Simulation summary

## ZB InP, point defect Mn_In, charge -1, spin 5/2, about Td symmetry, nucleus: P with 1 Mn at 2.48 Å and 3 In at 2.54 Å, 2.48 Å from the atom with the most spin, mean of 4 alike
HSE06 results
remark: the isotropic part lacks core polarization
principal ³¹P hyperfine value (smallest in size): 4.97 MHz
principal ³¹P hyperfine value (middle in size): 4.97 MHz
principal ³¹P hyperfine value (largest in size): 5.22 MHz

## zinc-blende GaP, point defect Sn_P, charge 0, spin 1/2, about C1 symmetry, nucleus: P with 4 Ga at 2.34 to 2.37 Å, 3.94 Å from the atom with the most spin
HSE06 results
remark: the isotropic part lacks core polarization
principal ³¹P hyperfine value (smallest in size): 11.0 MHz
principal ³¹P hyperfine value (middle in size): 13.3 MHz
principal ³¹P hyperfine value (largest in size): 68.9 MHz

## zircon-type HfSiO4, B_Si–P_Si center, charge +1, spin 1/2, about Cs symmetry, nucleus: P with 4 O at 1.54 Å, part of the defect, 5.03 Å from the atom with the most spin
HSE06 results
remark: the isotropic part lacks core polarization
principal ³¹P hyperfine value (smallest in size): -0.27 MHz
principal ³¹P hyperfine value (middle in size): -0.34 MHz
principal ³¹P hyperfine value (largest in size): 0.45 MHz